Simulation summary

| Compound | Case | Theory | Remark | Dy incorporation energy per Dy (bixbyite Dy₂O₃ in, monoclinic HfO₂ out) [eV per Dy] | Vacuum-level shift on doping at the face where the level was initially higher minus that at the face where it was initially lower [eV] |
|---|---|---|---|---|---|
| a free-standing (100) film of 6 cation layers cut from polar orthorhombic (Pca21) Hf0.5Zr0.5O2 | polar axis c, Hf and Zr in alternate planes, 1×2 cell, bare, doped with 2 Dy for Hf and 1 O vacancy per 51 Å² cell, dopants in the outermost cation layer at the face with the lower vacuum level before doping | r2SCAN on r2SCAN+rVV10 geometries | not checked against measurements; the doped film is only metastable | 0.208 | 0.97 |